Calculated properties

Formula  Space group  Theory  Mean density of states in a window of roughly ±0.2 eV centred on EF [states/eV per atom]
YSc2InN  P4/mmm  r2SCAN+rVV10  0.473